Simulation summary

Q: What does r2SCAN (VASP, relaxed) give for As-doped a-Ti0.50(Si,Ge)0.50/Si0.5Ge0.5 contact sample 15 (dopant on Si site 1, plane 1, coordination: 3 Ge + 1 Si)?
A: The ΔE_seg (bulk reference) is -0.877 eV, the ΔΦ_Bn is -0.404 eV and the dopant-induced volume change is 1.94 Å³.